Computed values

ClV⁺ in strained 3C-SiC (side: Sn, back: Ge, ε = (+0.83, +2, −2)%) / PBE (216 sites) / spin-Hamiltonian parameter D: 837.1 MHz / ¹³C Fermi contact term at C1: 77.0 MHz / anisotropic component b of the hyperfine interaction with ¹³C at C1: 20.2 MHz